DFT results

We ran r²SCAN on a (110)-oriented surface of monoclinic CaSi2S5 in C2/m and found that its surface energy σ is 0.1 J m⁻².

When the (115) surface of Y2Si3 in Amm2 is calculated with r2SCAN+rVV10, the surface energy σ is 1.1 J m⁻².

When a (041)-oriented surface of orthorhombic Pt5Ga3 in Pbam is calculated with r²SCAN, the surface energy σ is 1.2 J m⁻².

When a (100)-oriented surface of tetragonal SiB4O8 in I-4 is calculated with r²SCAN, the surface energy σ is 0.4 J m⁻².

We ran r2SCAN+U on a (11-26)-oriented surface of rhombohedral Ac2FeAlO6 in R-3 and found that its surface energy σ is 1.4 J m⁻².

We ran r2SCAN+rVV10 on a (0001)-oriented surface of trigonal PdMo13S26 in P-3 and found that its surface energy σ is 0.2 J m⁻².

We ran r²SCAN on a (10-1)-oriented surface of monoclinic silver(I) oxalate (AgCO2) in P21/c and found that its surface energy σ is 0.6 J m⁻².

When a (10-10)-oriented surface of trigonal ScGa3Al2 in P-3m1 is calculated with r²SCAN, the surface energy σ is 1.0 J m⁻².

We ran r2SCAN+rVV10 on a (010)-oriented surface of triclinic FeW4(N2)2(N3)22Br in P1 and found that its surface energy σ is 0.1 J m⁻².

We ran r²SCAN on the (11-1) surface of Cu2MgHfO4 in P2/m and found that its surface energy σ is 0.8 J m⁻².

We ran r2SCAN+rVV10 on a (013)-oriented surface of orthorhombic ZnGaSnSb3 in Imm2 and found that its surface energy σ is 0.6 J m⁻².

When a (20-23)-oriented surface of hexagonal CaHgSn in P63mc is calculated with r²SCAN, the surface energy σ is 0.8 J m⁻².

We ran r²SCAN on a (110)-oriented surface of tetragonal MnNi2Pt3 in P4/mmm and found that its surface energy σ is 2.2 J m⁻².

We ran r²SCAN on the (001) surface of Hf7Zr8WO32 in I-42m and found that its surface energy σ is 1.4 J m⁻².

We ran r²SCAN on the (100) surface of ScRu2Ga in Fm-3m and found that its surface energy σ is 1.8 J m⁻².

When a (001)-oriented surface of tetragonal CoPd in P4/nmm is calculated with r²SCAN, the surface energy σ is 1.6 J m⁻².

When the (100) surface of Cs2NaYBr6 in I4/m is calculated with r²SCAN, the surface energy σ is 0.2 J m⁻².

We ran r²SCAN on a (11-20)-oriented surface of rhombohedral CrZr15O6N18 in R3 (no spin) and found that its surface energy σ is 1.5 J m⁻².

We ran r²SCAN on a (110)-oriented surface of orthorhombic K3WAsSe3 in Pnma and found that its surface energy σ is 0.2 J m⁻².

When a (001)-oriented surface of tetragonal NaLa(CN2)2 in I422 is calculated with r²SCAN, the surface energy σ is 0.7 J m⁻².

When a (001)-oriented surface of tetragonal Nb2AlSiAs2 in P-4m2 is calculated with r²SCAN, the surface energy σ is 0.9 J m⁻².

When a (11-23)-oriented surface of rhombohedral HfZn in R-3m is calculated with r²SCAN, the surface energy σ is 2.0 J m⁻².

When the (10-17) surface of La4HfIr3O14 in R-3m is calculated with r²SCAN, the surface energy σ is 1.2 J m⁻².

When a (001)-oriented surface of monoclinic Sc4Zr9S24 in C2/m is calculated with r2SCAN+rVV10 (remark: may be polar), the surface energy σ is 0.4 J m⁻².